At the GGA-PBEsol level, La2Te [R-3m] (wavelength: 633, thickness: 10) shows a CIE b* of 6, a chroma in the L*a*b* color space of 12, a solar absorptivity of a planar surface of 50 %, a visible light transmission (VLT) at 10 nm film thickness of 55 %, a width of the hyperbolic energy window of 0.00 eV and a reflectance contrast between polarisations at 633 nm of 2 points.
According to GGA-PBEsol, Sc5SiSe4 [I4/m] (wavelength: 633, thickness: 10) has a CIE b* of 4, a chroma in the L*a*b* color space of 5, a solar absorptivity of a planar surface of 54 %, a visible light transmission (VLT) at 10 nm film thickness of 40 %, a width of the hyperbolic energy window of 0.00 eV and a reflectance contrast between polarisations at 633 nm of 5 points.
At the GGA-PBEsol level, HfTi4Bi4 [I4/m] (wavelength: 555, thickness: 200) shows a CIE b* of 5, a chroma in the L*a*b* color space of 5, a solar absorptivity of a planar surface of 48 %, a visible light transmission (VLT) at 200 nm film thickness of 0.00 %, a width of the hyperbolic energy window of 0.00 eV and a reflectance contrast between polarisations at 555 nm of 4 points.
At the GGA-PBEsol level, Ba6Bi3O [Cmc21] (wavelength: 633, thickness: 10) shows a CIE b* of 2, a chroma in the L*a*b* color space of 2, a solar absorptivity of a planar surface of 67 %, a visible light transmission (VLT) at 10 nm film thickness of 39 %, a width of the hyperbolic energy window of 0.00 eV and a reflectance contrast between polarisations at 633 nm of 5 points.
According to r²SCAN+rVV10, Nb8Fe [R-3] (wavelength: 633, thickness: 10) has a CIE b* of 4, a chroma in the L*a*b* color space of 4, a solar absorptivity of a planar surface of 29 %, a visible light transmission (VLT) at 10 nm film thickness of 18 %, a width of the hyperbolic energy window of 0.00 eV and a reflectance contrast between polarisations at 633 nm of 2 points.
At the r²SCAN level, Ho4Mn3RuSi4 [Pm] (wavelength: 555, thickness: 200) shows a CIE b* of 6, a chroma in the L*a*b* color space of 6, a solar absorptivity of a planar surface of 49 %, a visible light transmission (VLT) at 200 nm film thickness of 0.00 %, a width of the hyperbolic energy window of 0.00 eV and a reflectance contrast between polarisations at 555 nm of 2 points.
At the r²SCAN+rVV10 level, In3Te2Se2 [C2/m] (wavelength: 633, thickness: 10) shows a CIE b* of -11, a chroma in the L*a*b* color space of 11, a solar absorptivity of a planar surface of 61 %, a visible light transmission (VLT) at 10 nm film thickness of 47 %, a width of the hyperbolic energy window of 0.03 eV and a reflectance contrast between polarisations at 633 nm of 5 points.
At the GGA-PBEsol level, NaCd2 [P6/mmm] (wavelength: 633, thickness: 10) shows a CIE b* of -1, a chroma in the L*a*b* color space of 1, a solar absorptivity of a planar surface of 22 %, a visible light transmission (VLT) at 10 nm film thickness of 20 %, a width of the hyperbolic energy window of 0.00 eV and a reflectance contrast between polarisations at 633 nm of 2 points.
According to GGA-PBEsol, YScZn [P4/nmm] (wavelength: 633, thickness: 10) has a CIE b* of 1, a chroma in the L*a*b* color space of 5, a solar absorptivity of a planar surface of 41 %, a visible light transmission (VLT) at 10 nm film thickness of 31 %, a width of the hyperbolic energy window of 0.00 eV and a reflectance contrast between polarisations at 633 nm of 3 points.
According to GGA-PBEsol, ScTiAs [P4/nmm] (wavelength: 633, thickness: 10) has a CIE b* of -3, a chroma in the L*a*b* color space of 5, a solar absorptivity of a planar surface of 50 %, a visible light transmission (VLT) at 10 nm film thickness of 29 %, a width of the hyperbolic energy window of 0.00 eV and a reflectance contrast between polarisations at 633 nm of 4 points.
At the GGA-PBEsol level, Rh13Pt3 [Amm2] (wavelength: 532, thickness: 10) shows a CIE b* of 4, a chroma in the L*a*b* color space of 4, a solar absorptivity of a planar surface of 16 %, a visible light transmission (VLT) at 10 nm film thickness of 11 %, a width of the hyperbolic energy window of 0.00 eV and a reflectance contrast between polarisations at 532 nm of 0 points.
According to r²SCAN, α-diplatinum silicide (wavelength: 633, thickness: 10) has a CIE b* of 3, a chroma in the L*a*b* color space of 4, a solar absorptivity of a planar surface of 33 %, a visible light transmission (VLT) at 10 nm film thickness of 27 %, a width of the hyperbolic energy window of 0.00 eV and a reflectance contrast between polarisations at 633 nm of 21 points.
According to r²SCAN, Nd2IrAg [P21/m] (wavelength: 300, thickness: 10) has a CIE b* of -2, a chroma in the L*a*b* color space of 2, a solar absorptivity of a planar surface of 44 %, a visible light transmission (VLT) at 10 nm film thickness of 25 %, a width of the hyperbolic energy window of 0.00 eV and a reflectance contrast between polarisations at 300 nm of 5 points.
At the r²SCAN level, ZrZn [Pm-3m] (wavelength: 633, thickness: 10) shows a CIE b* of 5, a chroma in the L*a*b* color space of 6, a solar absorptivity of a planar surface of 45 %, a visible light transmission (VLT) at 10 nm film thickness of 17 %, a width of the hyperbolic energy window of 0.00 eV and a reflectance contrast between polarisations at 633 nm of 0 points.
According to GGA-PBEsol, ErZn2 [Imma] (wavelength: 555, thickness: 200) has a CIE b* of 8, a chroma in the L*a*b* color space of 8, a solar absorptivity of a planar surface of 38 %, a visible light transmission (VLT) at 200 nm film thickness of 0.00 %, a width of the hyperbolic energy window of 0.00 eV and a reflectance contrast between polarisations at 555 nm of 23 points.
According to r²SCAN, La3RhSn [Pnma] (wavelength: 633, thickness: 10) has a CIE b* of 3, a chroma in the L*a*b* color space of 4, a solar absorptivity of a planar surface of 49 %, a visible light transmission (VLT) at 10 nm film thickness of 30 %, a width of the hyperbolic energy window of 0.00 eV and a reflectance contrast between polarisations at 633 nm of 9 points.
According to r²SCAN, SmAu2Si2 [I4/mmm] (wavelength: 450, thickness: 10) has a CIE b* of -1, a chroma in the L*a*b* color space of 1.1, a solar absorptivity of a planar surface of 45 %, a visible light transmission (VLT) at 10 nm film thickness of 25 %, a width of the hyperbolic energy window of 0.00 eV and a reflectance contrast between polarisations at 450 nm of 3 points.
According to GGA-PBEsol, V2SnC MAX phase [P63/mmc] (wavelength: 555, thickness: 200) has a CIE b* of 1, a chroma in the L*a*b* color space of 1, a solar absorptivity of a planar surface of 43 %, a visible light transmission (VLT) at 200 nm film thickness of 0.00 %, a width of the hyperbolic energy window of 0.00 eV and a reflectance contrast between polarisations at 555 nm of 9 points.
According to r²SCAN+rVV10, La2Sb [I4/mmm] (wavelength: 520, thickness: 10) has a CIE b* of 4, a chroma in the L*a*b* color space of 4, a solar absorptivity of a planar surface of 51 %, a visible light transmission (VLT) at 10 nm film thickness of 36 %, a width of the hyperbolic energy window of 0.00 eV and a reflectance contrast between polarisations at 520 nm of 8 points.
At the r²SCAN level, Ta3Se [P4/nmm] (wavelength: 633, thickness: 10) shows a CIE b* of 9, a chroma in the L*a*b* color space of 9, a solar absorptivity of a planar surface of 44 %, a visible light transmission (VLT) at 10 nm film thickness of 32 %, a width of the hyperbolic energy window of 0.01 eV and a reflectance contrast between polarisations at 633 nm of 11 points.
According to GGA-PBEsol, Mo5Ge3 [I4/mcm] (wavelength: 250, thickness: 10) has a CIE b* of 0.0, a chroma in the L*a*b* color space of 3, a solar absorptivity of a planar surface of 38 %, a visible light transmission (VLT) at 10 nm film thickness of 15 %, a width of the hyperbolic energy window of 0.00 eV and a reflectance contrast between polarisations at 250 nm of 5 points.
According to GGA-PBEsol, Sc2Mo [P4/nmm] (wavelength: 633, thickness: 10) has a CIE b* of 3, a chroma in the L*a*b* color space of 3, a solar absorptivity of a planar surface of 39 %, a visible light transmission (VLT) at 10 nm film thickness of 23 %, a width of the hyperbolic energy window of 0.00 eV and a reflectance contrast between polarisations at 633 nm of 7 points.
According to r²SCAN, Hf3C2O [C2/m] (wavelength: 633, thickness: 10) has a CIE b* of 27, a chroma in the L*a*b* color space of 28, a solar absorptivity of a planar surface of 41 %, a visible light transmission (VLT) at 10 nm film thickness of 55 %, a width of the hyperbolic energy window of 0.00 eV and a reflectance contrast between polarisations at 633 nm of 21 points.
According to GGA-PBEsol, Ta4W [I4/m] (wavelength: 1064, thickness: 10) has a CIE b* of 0.0, a chroma in the L*a*b* color space of 0.0, a solar absorptivity of a planar surface of 34 %, a visible light transmission (VLT) at 10 nm film thickness of 25 %, a width of the hyperbolic energy window of 0.00 eV and a reflectance contrast between polarisations at 1064 nm of 2 points.